An O atom (bonded to 2 In and 1 Ga; 2.90 Å from the defect) at an O vacancy holding one H (charge +1; as H on metal; the missing O was bonded to 2 In and 1 Zn; nearest metals Zn at 2.1 Å, In at 2.1 Å, In at 2.1 Å, Ga at 3.0 Å and Zn at 3.5 Å) in melt-quenched amorphous InGaZnO4 (quench rate 3 K/ps) was studied in HSE06 on r2SCAN geometries (remark: such values missed their lab check; a learned potential made the glass), where its quadrupole coupling C_Q of ¹⁷O equals 5.40 MHz.